DFT results

| Formula | Space group | Method | Ratio of coherence conductivity κ_c to total lattice thermal conductivity κ_L at 300 K (BTE with the r2SCAN functional) [%] | Lattice thermal conductivity anisotropy ratio κ_max/κ_min at 300 K (BTE, r2SCAN) | Worst-direction phonon thermal conductivity k_ph at 300 K (Boltzmann transport, r2SCAN) [W/mK] | Average relative linewidth ⟨Γ/ω⟩ at 300 K from the r2SCAN phonon Boltzmann equation [%] | Isotropic average of the lattice thermal conductivity tensor at 300 K (Boltzmann transport, r2SCAN meta-GGA) [W/mK] | Mean phonon thermal conductivity κ_ph at 300 K and 20 nm grain size calculated with the r2SCAN functional [W/mK] |
|---|---|---|---|---|---|---|---|---|
| Lu6UO12 | R-3 | Boltzmann equation in r2SCAN | 8.42 | 1.33 | 4.74 | 2.11 | 5.25 | 2.03 |